Calculated properties

Formula & System & Method & Remark & E$_{act}$ (adsorbed reactants → TS) [eV] & Energy of the transition state with respect to the infinitely separated reactants [eV] & E$_a$,rev [eV] & Overall activation barrier ΔE‡ (largest uphill difference between any state and a subsequent one) [eV] \\
\hline
α-cristobalite SiO2(101) with 4.9 single silanols per nm² & etch step (*O)3Si(OH) + H3PO4(g) → (*O)2Si(OH)(OPO(OH)2) + *OH (H3PO4 breaking the Si-O back bond), 1.63 nm² cell & HSE06-D3(BJ)//r2SCAN+rVV10 with a CCSD(T) cluster correction & r2SCAN+rVV10 missed its lab check on barriers & 1.37 & 0.04 & 0.12 & 1.37 \\